C18Br2F10N2S2 (P21/c), at 2 GPa
functional: rev-vdW-DF2
calculated smallest direct gap: 2.077 eV

ordered Ba0.5Sr0.5Co2O4 (P-3), under uniaxial strain of +3% in the [0001] direction, other dimensions fixed
functional: r²SCAN
net moment: 0.00 μB/atom

Mn3Co3Ni2 (Immm), +3% (100) biaxial strain
functional: LDA
net moment: 1.54 μB/atom

ScAgCr2O8 (I-4m2), pressure: 12 GPa
functional: PBEsol
volume: 11.2 Å³/atom

VCrMo2C2N2 (P-3m1)
functional: r²SCAN
density of states within about 0.4 eV of the Fermi level: 0.387 states/eV per atom

ordered SnSe0.5Te0.5, ultrathin sheet
functional: LDA
remark: doubtful
mean electron mass: 0.15 m_e

LaNi4Ag (F-43m)
functional: PET-OMat-S (machine-learned potential)
remark: without LO-TO splitting
top optical phonon: 259 cm-1

Mg2Al2MnS6 (C2/m)
functional: PBEsol+DMFT
largest lasting moment of a d shell in the paramagnet: 4.771 μB
largest instantaneous moment of a d shell: 4.795 μB

InMnVF6 (P312), -3.6% uniaxial strain along [11-20], other dimensions held
functional: MACE-MPA-0 (machine-learned potential)
energy relative to the unstrained cell: 5.538 meV/atom
uniaxial stress, positive in tension: -2.726 GPa

Cd4Zn2S3Se3 (C2/m)
functional: vdW-DF-cx
remark: doubtful: it includes the strain energy of another functional's geometry
energy of formation: -0.59 eV/atom

SnSe2 (Pa-3)
functional: rev-vdW-DF2
energy relative to the P21/c structure: 110.7 meV/atom

ErIrSi3 (I4mm), +1.6% uniaxial strain along [001]
functional: PBEsol
lattice constant a: 4.111 Å
lattice constant c: 9.954 Å
density: 8.760 g/cm³
mean distance to the nearest neighbour: 2.474 Å
shortest distance from Ir to its first shell of neighbours: 2.331 Å
longest distance from Ir to its first shell of neighbours: 2.348 Å

monoclinic SrBiO3, +3% biaxial (010) strain at constant perpendicular cell length
functional: mBJ
onset of strong absorption (10 per μm): 1.481 eV
reflectance at 589 nm: 10.59 %
refractive index at 589 nm: 1.480
extinction coefficient at 589 nm: 0.686
refractive index at 193 nm: 1.999
extinction coefficient at 193 nm: 1.288

CaLaGdCu6 (P6/mmm)
functional: r²SCAN
energy of formation: -0.14 eV/atom

C20H14N2S6 (P21/c), pressure: 4.5 GPa
functional: PET-MAD-S 1.6+D3(BJ) (machine-learned potential)
remark: without LO-TO splitting
top optical phonon: 3216 cm-1

AlAsO4 (C2221)
functional: r²SCAN
mean electron mass: 0.53 m_e

V (Pm-3n)
functional: PBEsol
Poisson's ratio (Hill average): 0.417
longitudinal speed of sound in a polycrystal: 6.158 km/s
transverse speed of sound in a polycrystal: 2.326 km/s
elastic Debye temperature: 332.3 K
lab value: V (Im-3m): Poisson's ratio 0.365 (isotropic); V (bcc, Im-3m): longitudinal speed of sound 6000 m/s, transverse speed of sound 2780 m/s, or 2.78 km/s; V (phase not stated): Debye temperature 380 K (bulk value)

Hf4GaGeB2 (P-6m2)
functional: HSE06
density of states within about 0.2 eV of the Fermi level: 0.313 states/eV per atom

CaLaSn4 (F-43m)
functional: r²SCAN+SOC
remark: doubtful
density of states within about 0.2 eV of the Fermi level: 0.647 states/eV per atom

RbHgCO3F (P-6m2)
functional: r²SCAN+D3(BJ)
remark: doubtful: it includes the strain energy of another functional's geometry
energy of formation: -1.60 eV/atom

BiNi2GaO6 (R3)
functional: PBEsol
energy of formation: -1.12 eV/atom

Y3Sc3Al2N8 (R3m), +1.5% uniaxial strain along [1-100]
functional: HISS
calculated smallest direct gap: 2.399 eV
energy relative to the unstrained cell: 2.270 meV/atom
uniaxial stress, positive in tension: 4.080 GPa

ZnB2GeO6 (R-3)
functional: r²SCAN
remark: doubtful
hole mass (harmonic mean over directions): 1.937 m_e

Nb10Mo (C2/m), pressure: 6 GPa
functional: r²SCAN
volume: 17.2 Å³/atom